Simulation summary

Cs2Ge2Br3I3 in Cm, No. 8, -2.4% biaxial strain in the (001) plane; GGA-PBEsol; mean in-plane stress σ_∥ (positive = tensile): -1.124 GPa
Mo3WO12 in Pm, No. 6, -2.4% biaxial strain in the (001) plane; rVV10; mean in-plane stress σ_∥ (positive = tensile): -6.530 GPa
MoRe2O9 in P4/mmm, +2% biaxial strain in the (100) plane; GGA-PBEsol; mean in-plane stress σ_∥ (positive = tensile): 11.81 GPa
NiCoFe2 in P4/mmm, No. 123, -1% biaxial strain in the (001) plane; GGA-PBE (remark: doubtful); mean in-plane stress σ_∥ (positive = tensile): -1.140 GPa
HfSi2O6 in C222, -2.4% biaxial strain in the (100) plane; GGA-PBE; mean in-plane stress σ_∥ (positive = tensile): -3.329 GPa
SiCO4 in P2, No. 3, -3.6% biaxial strain in the (010) plane, other dimensions held; GGA-PBEsol; mean in-plane stress σ_∥ (positive = tensile): -12.47 GPa
MoW3O12 in P4mm, No. 99, +1.5% biaxial strain in the (001) plane; GGA-PBEsol; mean in-plane stress σ_∥ (positive = tensile): 6.817 GPa
beta-quartz silicon(IV) oxide, +1% biaxial strain in the (0001) plane, other dimensions held; GGA-PBEsol; mean in-plane stress σ_∥ (positive = tensile): 2.772 GPa
hafnium zirconate in P21/c, No. 14, +3% biaxial strain in the (001) plane; GGA-PBEsol; mean in-plane stress σ_∥ (positive = tensile): 9.287 GPa
In3Au2Pd in Cmmm, No. 65, -2% biaxial strain in the (100) plane; GGA-PBEsol; mean in-plane stress σ_∥ (positive = tensile): -2.479 GPa
Si3Ge5 in Pm, No. 6, +2% biaxial strain in the (010) plane, other dimensions held; GGA-PBEsol; mean in-plane stress σ_∥ (positive = tensile): 3.604 GPa
Hf2ZnMgO6 in R3, No. 146, -2.4% biaxial strain in the (0001) plane; r²SCAN; mean in-plane stress σ_∥ (positive = tensile): -10.15 GPa
Ge2SiN4 in Cc, No. 9, -1.5% biaxial strain in the (100) plane; GGA-PBEsol; mean in-plane stress σ_∥ (positive = tensile): -6.201 GPa
alpha-trigermanium tetranitride, +4.5% biaxial strain in the (0001) plane, other dimensions held; DFT-LDA; mean in-plane stress σ_∥ (positive = tensile): 17.21 GPa
Cu3Se2Te in P3m1, +1% biaxial strain in the (0001) plane; GGA-PBEsol (remark: doubtful); mean in-plane stress σ_∥ (positive = tensile): 1.376 GPa
Co2SiO4 in Fd-3m, +3% biaxial strain in the (001) plane, other dimensions held; GGA-PBE (remark: doubtful); mean in-plane stress σ_∥ (positive = tensile): 11.29 GPa